Simulation summary

| compound | functional | result |
|---|---|---|
| O/Mo(110) at +1% strain | r²SCAN (VASP, four layers) | O adsorption energy at 1/4 ML -4.46 eV; O adsorption energy from 1/4 to 1/2 ML -4.18 eV; change in work function at 1/4 ML -0.03 eV |
| selenium incorporated in the film on the silicon site surrounded by 6 titanium and 1 silicon atoms (site 13) in sample 8 of silicon contacted with amorphous Ti$_{0.50}$Si$_{0.50}$ | a tunnelling model on r²SCAN (VASP, relaxed) | log10 of the contact resistivity in Ω cm² -9.14 |